First-principles data

- amorphous Zr0.95La0.05O1.436N0.359: r2SCAN+rVV10 (remark: a learned potential made the glass; this method failed its lab check; its conductivities tend to be low) Allen-Feldman thermal conductivity at 600 K 1.15 W/m-K
- amorphous Si0.55Al0.45O0.925N0.567: r2SCAN+rVV10 (remark: a learned potential made the glass; this method failed its lab check; its conductivities tend to be low) Allen-Feldman thermal conductivity at 600 K 1.57 W/m-K
- amorphous In66Ga34 oxide: r2SCAN+rVV10 (remark: a learned potential made the glass; this method failed its lab check; its conductivities tend to be low) Allen-Feldman thermal conductivity at 600 K 0.892 W/m-K
- amorphous (SiO2)0.693(Y2O3)0.196(Al2O3)0.111: r2SCAN+rVV10 (remark: a learned potential made the glass; this method failed its lab check; its conductivities tend to be low) Allen-Feldman thermal conductivity at 600 K 0.940 W/m-K
- amorphous Ti47Si31Nb22 oxide: r2SCAN+rVV10 (remark: a learned potential made the glass; this method failed its lab check; its conductivities tend to be low) Allen-Feldman thermal conductivity at 600 K 1.08 W/m-K
- amorphous Hf0.74Al0.18La0.08O1.247N0.416: r2SCAN+rVV10 (remark: a learned potential made the glass; this method failed its lab check; its conductivities tend to be low) Allen-Feldman thermal conductivity at 600 K 0.914 W/m-K
- amorphous (Ta2O5)0.429(HfO2)0.571: r2SCAN+rVV10 (remark: a learned potential made the glass; this method failed its lab check; its conductivities tend to be low) Allen-Feldman thermal conductivity at 100 K 0.375 W/m-K, Allen-Feldman thermal conductivity at 150 K 0.508 W/m-K, Allen-Feldman thermal conductivity at 200 K 0.609 W/m-K, Allen-Feldman thermal conductivity at 250 K 0.685 W/m-K, Allen-Feldman thermal conductivity at 400 K 0.814 W/m-K, Allen-Feldman thermal conductivity at 500 K 0.857 W/m-K
- amorphous In57Hf25Zn18 oxide: r2SCAN+rVV10 (remark: a learned potential made the glass; this method failed its lab check; its conductivities tend to be low) Allen-Feldman thermal conductivity at 600 K 0.890 W/m-K
- amorphous Sb50Se50 (at.%): r2SCAN+rVV10 (remark: a learned potential made the glass; this method failed its lab check; its conductivities tend to be low) Allen-Feldman thermal conductivity at 600 K 0.172 W/m-K
- amorphous (ZrO2)0.66(HfO2)0.34: r2SCAN+rVV10 (remark: a learned potential made the glass; this method failed its lab check; its conductivities tend to be low) Allen-Feldman thermal conductivity at 100 K 0.455 W/m-K, Allen-Feldman thermal conductivity at 150 K 0.648 W/m-K, Allen-Feldman thermal conductivity at 200 K 0.790 W/m-K, Allen-Feldman thermal conductivity at 250 K 0.890 W/m-K, Allen-Feldman thermal conductivity at 400 K 1.05 W/m-K, Allen-Feldman thermal conductivity at 500 K 1.09 W/m-K
- amorphous Ta38Ga37Ti25 oxide: r2SCAN+rVV10 (remark: a learned potential made the glass; this method failed its lab check; its conductivities tend to be low) Allen-Feldman thermal conductivity at 100 K 0.391 W/m-K, Allen-Feldman thermal conductivity at 150 K 0.533 W/m-K, Allen-Feldman thermal conductivity at 200 K 0.637 W/m-K, Allen-Feldman thermal conductivity at 250 K 0.715 W/m-K, Allen-Feldman thermal conductivity at 400 K 0.848 W/m-K, Allen-Feldman thermal conductivity at 500 K 0.892 W/m-K
- amorphous Al79Sr21 oxide: r2SCAN+rVV10 (remark: a learned potential made the glass; this method failed its lab check; its conductivities tend to be low) Allen-Feldman thermal conductivity at 100 K 0.450 W/m-K, Allen-Feldman thermal conductivity at 150 K 0.664 W/m-K, Allen-Feldman thermal conductivity at 200 K 0.821 W/m-K, Allen-Feldman thermal conductivity at 250 K 0.935 W/m-K, Allen-Feldman thermal conductivity at 400 K 1.13 W/m-K, Allen-Feldman thermal conductivity at 500 K 1.19 W/m-K